Simulation summary

Ca2YPt7P3 in I-4m2 / r2SCAN / orbital-resolved DOS at E$_F$ for Ca 3d (eV⁻¹ per Ca atom): 0.16 / orbital-resolved DOS at E$_F$ for Y 4d (eV⁻¹ per Y atom): 0.15 / orbital-resolved DOS at E$_F$ for Pt 5d (eV⁻¹ per Pt atom): 0.29 / orbital-resolved DOS at E$_F$ for P 3p (eV⁻¹ per P atom): 0.30
Sc$_4$Si$_2$N in I4/mmm, #139 / r2SCAN / orbital-resolved DOS at E$_F$ for Sc 3d (eV⁻¹ per Sc atom): 1.11 / orbital-resolved DOS at E$_F$ for Si 3p (eV⁻¹ per Si atom): 0.13 / orbital-resolved DOS at E$_F$ for N 2p (eV⁻¹ per N atom): 0.056
La$_5$Au$_2$Si$_2$ in Cmce, #64 / r2SCAN / orbital-resolved DOS at E$_F$ for La 5d (eV⁻¹ per La atom): 1.08 / orbital-resolved DOS at E$_F$ for La 4f (eV⁻¹ per La atom): 0.098 / orbital-resolved DOS at E$_F$ for Au 5d (eV⁻¹ per Au atom): 0.066 / orbital-resolved DOS at E$_F$ for Si 3p (eV⁻¹ per Si atom): 0.31
LaMg$_9$Rh$_2$ in I4$_1$/amd, #141 / r2SCAN / orbital-resolved DOS at E$_F$ for La 5d (eV⁻¹ per La atom): 1.49 / orbital-resolved DOS at E$_F$ for La 4f (eV⁻¹ per La atom): 0.10 / orbital-resolved DOS at E$_F$ for Rh 4d (eV⁻¹ per Rh atom): 0.39
Hf$_6$N in P$\bar{3}$1m, #162 / r2SCAN / orbital-resolved DOS at E$_F$ for Hf 5d (eV⁻¹ per Hf atom): 0.69 / orbital-resolved DOS at E$_F$ for N 2p (eV⁻¹ per N atom): 0.066
FeNi2P in Pnma / r2SCAN / orbital-resolved DOS at E$_F$ for Fe 3d (eV⁻¹ per Fe atom): 0.54 / orbital-resolved DOS at E$_F$ for Ni 3d (eV⁻¹ per Ni atom): 0.35 / orbital-resolved DOS at E$_F$ for P 3p (eV⁻¹ per P atom): 0.21
Nb$_5$VRu$_2$ in I4/mmm, #139 / r2SCAN / orbital-resolved DOS at E$_F$ for Nb 4d (eV⁻¹ per Nb atom): 0.39 / orbital-resolved DOS at E$_F$ for V 3d (eV⁻¹ per V atom): 0.98 / orbital-resolved DOS at E$_F$ for Ru 4d (eV⁻¹ per Ru atom): 0.33
BiCrSe$_2$ in R$\bar{3}$m, #166 / r²SCAN+rVV10 / orbital-resolved DOS at E$_F$ for Bi 6s (eV⁻¹ per Bi atom): 0.024 / orbital-resolved DOS at E$_F$ for Bi 6p (eV⁻¹ per Bi atom): 0.44 / orbital-resolved DOS at E$_F$ for Cr 3d (eV⁻¹ per Cr atom): 0.039 / orbital-resolved DOS at E$_F$ for Se 4p (eV⁻¹ per Se atom): 0.028
Sc$_5$RhZn$_4$ in P4/mmm, #123 / r2SCAN / orbital-resolved DOS at E$_F$ for Sc 3d (eV⁻¹ per Sc atom): 0.97 / orbital-resolved DOS at E$_F$ for Rh 4d (eV⁻¹ per Rh atom): 0.51 / orbital-resolved DOS at E$_F$ for Zn 3d (eV⁻¹ per Zn atom): 0.019
Ca$_3$Ir$_2$Si$_4$ in C2/m, #12 / r2SCAN / orbital-resolved DOS at E$_F$ for Ca 3d (eV⁻¹ per Ca atom): 0.39 / orbital-resolved DOS at E$_F$ for Ir 5d (eV⁻¹ per Ir atom): 0.42 / orbital-resolved DOS at E$_F$ for Si 3p (eV⁻¹ per Si atom): 0.36
TaNb$_5$Ru$_6$ in Immm, #71 / r2SCAN / orbital-resolved DOS at E$_F$ for Ta 5d (eV⁻¹ per Ta atom): 0.27 / orbital-resolved DOS at E$_F$ for Nb 4d (eV⁻¹ per Nb atom): 0.63 / orbital-resolved DOS at E$_F$ for Ru 4d (eV⁻¹ per Ru atom): 0.51
Pd8Si2Te in C2/m / r2SCAN / orbital-resolved DOS at E$_F$ for Pd 4d (eV⁻¹ per Pd atom): 0.23 / orbital-resolved DOS at E$_F$ for Si 3p (eV⁻¹ per Si atom): 0.32 / orbital-resolved DOS at E$_F$ for Te 5s (eV⁻¹ per Te atom): 0.063 / orbital-resolved DOS at E$_F$ for Te 5p (eV⁻¹ per Te atom): 0.45
La8As3PS4 in R-3m / r²SCAN+rVV10 / orbital-resolved DOS at E$_F$ for La 5d (eV⁻¹ per La atom): 0.56 / orbital-resolved DOS at E$_F$ for La 4f (eV⁻¹ per La atom): 0.10 / orbital-resolved DOS at E$_F$ for As 4s (eV⁻¹ per As atom): 0.001 / orbital-resolved DOS at E$_F$ for As 4p (eV⁻¹ per As atom): 0.080 / orbital-resolved DOS at E$_F$ for P 3p (eV⁻¹ per P atom): 0.068 / orbital-resolved DOS at E$_F$ for S 3p (eV⁻¹ per S atom): 0.052
LaMgNi in Pmma, #51 / r2SCAN / orbital-resolved DOS at E$_F$ for La 5d (eV⁻¹ per La atom): 1.03 / orbital-resolved DOS at E$_F$ for La 4f (eV⁻¹ per La atom): 0.11 / orbital-resolved DOS at E$_F$ for Ni 3d (eV⁻¹ per Ni atom): 0.33
Ca$_2$Pd$_2$Au in Immm, #71 / r2SCAN / orbital-resolved DOS at E$_F$ for Ca 3d (eV⁻¹ per Ca atom): 0.19 / orbital-resolved DOS at E$_F$ for Pd 4d (eV⁻¹ per Pd atom): 0.12 / orbital-resolved DOS at E$_F$ for Au 5d (eV⁻¹ per Au atom): 0.072
Sc$_3$Au$_4$In in P4/mmm, #123 / r2SCAN / orbital-resolved DOS at E$_F$ for Sc 3d (eV⁻¹ per Sc atom): 0.76 / orbital-resolved DOS at E$_F$ for Au 5d (eV⁻¹ per Au atom): 0.080 / orbital-resolved DOS at E$_F$ for In 5s (eV⁻¹ per In atom): 0.028 / orbital-resolved DOS at E$_F$ for In 5p (eV⁻¹ per In atom): 0.41